Simulation summary

* a single Cu adatom at a close-packed step, with Ge in every second site of its edge, of Cu(100): transition-state theory on RPBE with r2SCAN+rVV10's prefactor (remark: the same calculation in r2SCAN+rVV10 missed its lab check on barriers; the added element's arrangement is assumed) interlayer mass-transport rate per path, hopping mechanism, downward, at 25 °C 960 s⁻¹, interlayer mass-transport rate per path, hopping mechanism, downward, at 100 °C 83000 s⁻¹, interlayer mass-transport rate per path, hopping mechanism, downward, at 250 °C 1.3e+07 s⁻¹, interlayer mass-transport rate per path, hopping mechanism, downward, at 400 °C 2.2e+08 s⁻¹
* single Cu adatom at a type-A step edge (square microfacet) of Ru(0001): transition-state theory on PBEsol (remark: the same calculation in r2SCAN+rVV10 missed its lab check on barriers) interlayer mass-transport rate per path, hopping mechanism, downward, at 25 °C 64000 s⁻¹, interlayer mass-transport rate per path, hopping mechanism, downward, at 100 °C 2e+06 s⁻¹, interlayer mass-transport rate per path, hopping mechanism, downward, at 250 °C 1e+08 s⁻¹, interlayer mass-transport rate per path, hopping mechanism, downward, at 400 °C 9.1e+08 s⁻¹
* a single Ti adatom at a close-packed step of Mo(110): transition-state theory on r2SCAN+rVV10 (remark: this method missed its lab check on barriers; the slab's magnetism may be an artefact) interlayer mass-transport rate per path, hopping mechanism, downward, at 25 °C 1.8e-10 s⁻¹, interlayer mass-transport rate per path, hopping mechanism, downward, at 100 °C 5.7e-06 s⁻¹, interlayer mass-transport rate per path, hopping mechanism, downward, at 250 °C 0.78 s⁻¹, interlayer mass-transport rate per path, hopping mechanism, downward, at 400 °C 550 s⁻¹
* single Cu adatom at a type-A step edge (square microfacet) of Rh(111): transition-state theory on r2SCAN+rVV10 with PBEsol's prefactor (remark: this method missed its lab check on barriers; the slab's magnetism may be an artefact) interlayer mass-transport rate per path, hopping mechanism, downward, at 25 °C 63000 s⁻¹, interlayer mass-transport rate per path, hopping mechanism, downward, at 100 °C 2e+06 s⁻¹, interlayer mass-transport rate per path, hopping mechanism, downward, at 250 °C 1.1e+08 s⁻¹, interlayer mass-transport rate per path, hopping mechanism, downward, at 400 °C 9.7e+08 s⁻¹
* individual Ru adatom at the Pt(111) B-step with triangular microfacets: transition-state theory on PBEsol (remark: the same calculation in r2SCAN+rVV10 missed its lab check on barriers) interlayer mass-transport rate per path, hopping mechanism, downward, at 25 °C 4.7 s⁻¹, interlayer mass-transport rate per path, hopping mechanism, downward, at 100 °C 1100 s⁻¹, interlayer mass-transport rate per path, hopping mechanism, downward, at 250 °C 570000 s⁻¹, interlayer mass-transport rate per path, hopping mechanism, downward, at 400 °C 1.8e+07 s⁻¹
* individual Ag adatom at the Co(0001) B-step with triangular microfacets: transition-state theory on r2SCAN+rVV10 with RPBE's prefactor (remark: this method missed its lab check on barriers) interlayer mass-transport rate per path, hopping mechanism, downward, at 25 °C 21000 s⁻¹, interlayer mass-transport rate per path, hopping mechanism, downward, at 100 °C 720000 s⁻¹, interlayer mass-transport rate per path, hopping mechanism, downward, at 250 °C 4e+07 s⁻¹, interlayer mass-transport rate per path, hopping mechanism, downward, at 400 °C 3.8e+08 s⁻¹
* isolated gold adatom at an A step on Au(111): transition-state theory on PBEsol with r2SCAN+rVV10's prefactor (remark: the same calculation in r2SCAN+rVV10 missed its lab check on barriers) interlayer mass-transport rate per path, hopping mechanism, downward, at 25 °C 5.5e+06 s⁻¹, interlayer mass-transport rate per path, hopping mechanism, downward, at 100 °C 6.5e+07 s⁻¹, interlayer mass-transport rate per path, hopping mechanism, downward, at 250 °C 1.1e+09 s⁻¹, interlayer mass-transport rate per path, hopping mechanism, downward, at 400 °C 5.3e+09 s⁻¹
* a single Al adatom at a B step (with a triangular microfacet) of Al(111): transition-state theory on PBEsol with r2SCAN+rVV10's prefactor (remark: the same calculation in r2SCAN+rVV10 missed its lab check on barriers) interlayer mass-transport rate per path, hopping mechanism, downward, at 25 °C 3.2e+09 s⁻¹, interlayer mass-transport rate per path, hopping mechanism, downward, at 100 °C 1.2e+10 s⁻¹, interlayer mass-transport rate per path, hopping mechanism, downward, at 250 °C 5.3e+10 s⁻¹
* Pd adatom at a close-packed W(110) step: transition-state theory on PBEsol with r2SCAN+rVV10's prefactor (remark: the same calculation in r2SCAN+rVV10 missed its lab check on barriers) interlayer mass-transport rate per path, hopping mechanism, downward, at 25 °C 0.073 s⁻¹, interlayer mass-transport rate per path, hopping mechanism, downward, at 100 °C 33 s⁻¹, interlayer mass-transport rate per path, hopping mechanism, downward, at 250 °C 35000 s⁻¹, interlayer mass-transport rate per path, hopping mechanism, downward, at 400 °C 1.7e+06 s⁻¹
* Rh adatom at a close-packed Ir(100) step: transition-state theory on r2SCAN+rVV10 (remark: this method missed its lab check on barriers) interlayer mass-transport rate per path, hopping mechanism, downward, at 25 °C 4.5e-12 s⁻¹, interlayer mass-transport rate per path, hopping mechanism, downward, at 100 °C 2.8e-07 s⁻¹, interlayer mass-transport rate per path, hopping mechanism, downward, at 250 °C 0.082 s⁻¹, interlayer mass-transport rate per path, hopping mechanism, downward, at 400 °C 87 s⁻¹
* single Co adatom at a type-A step edge (square microfacet) of Ni(111): transition-state theory on r2SCAN+rVV10 with RPBE's prefactor (remark: this method missed its lab check on barriers) interlayer mass-transport rate per path, hopping mechanism, downward, at 25 °C 840 s⁻¹, interlayer mass-transport rate per path, hopping mechanism, downward, at 100 °C 68000 s⁻¹, interlayer mass-transport rate per path, hopping mechanism, downward, at 250 °C 1e+07 s⁻¹, interlayer mass-transport rate per path, hopping mechanism, downward, at 400 °C 1.6e+08 s⁻¹